Simulation summary

With DFT (r2SCAN), we obtain for cubic Sc₆In₂CO in Fm-3m an imaginary part of the interband dielectric function at 0.5 eV of 0.23, an imaginary part of the interband dielectric function at 0.75 eV of 0.87, an imaginary part of the interband dielectric function at 1 eV of 7.8, an imaginary part of the interband dielectric function at 1.25 eV of 16, an imaginary part of the interband dielectric function at 1.5 eV of 19 and an imaginary part of the interband dielectric function at 2 eV of 20. Calculations on orthorhombic MgZn₂O₃ in Imm2 with r²SCAN + spin-orbit coupling yield a spin-orbit-induced spin splitting in the valence band of 1 meV, a VB spin-splitting coefficient α of 0.07 eV Å and a conduction-band spin splitting of 0.00 meV. Calculations on Tl2PtF5 in Immm with r²SCAN shifted to the HSE06 gap yield a refractive index n_a at 589 nm of 3.79, a refractive index n along [010] at λ = 589 nm of 1.83 and a n (E ∥ c, λ = 589 nm) of 1.93. Calculations on orthorhombic Mg₁₄ZnFeO₁₆ in Pmmm with r²SCAN+U yield an electric field gradient V_zz at Zn of 1.43 ×10²¹ V/m², a zinc electric field gradient (EFG) asymmetry parameter of 0.99, a magnitude of the Zn quadrupole coupling constant of 4.22 MHz, a position of the highest-frequency peak in the zinc NQR spectrum of 1.12 MHz, an electric field gradient V_zz at Fe of 18.9 ×10²¹ V/m² and an iron electric field gradient (EFG) asymmetry parameter of 0.02. With DFT (r2SCAN), we obtain for triclinic Co₄Ni₇Rh in P-1 a Co 3d projected DOS at the Fermi level (states/eV per Co atom) of 0.79, a Ni 3d projected DOS at the Fermi level (states/eV per Ni atom) of 0.78 and a Rh 4d projected DOS at the Fermi level (states/eV per Rh atom) of 0.80. With r²SCAN+rVV10, we obtain for monoclinic K₃Tl₂AgCl₆ in C2/m an electron band mass of 0.67 m_e. Calculations on La3Au4Si4 in Immm with DFT (r2SCAN) yield a Drude plasma frequency of 2.54 eV, a Fermi velocity v_F (rms) of 4.45 ×10⁵ m/s, a product of resistivity and mean free path of 37.5 ×10⁻¹⁶ Ω m², a min. plasma freq. of 1.73 eV, a highest plasma frequency ω_p in any direction of 3.60 eV and a product of bulk resistivity and mean free path (ρ_0λ) along the optimal axis of 20.3 ×10⁻¹⁶ Ω m². Calculations on trigonal U₂PH₂S in P-3m1 with DFT (r2SCAN) yield an imaginary part of the interband dielectric function at 0.5 eV of 18, an imaginary part of the interband dielectric function at 0.75 eV of 18, an imaginary part of the interband dielectric function at 1 eV of 14, an imaginary part of the interband dielectric function at 1.25 eV of 8.1, an imaginary part of the interband dielectric function at 1.5 eV of 5.3 and an imaginary part of the interband dielectric function at 2 eV of 2.9.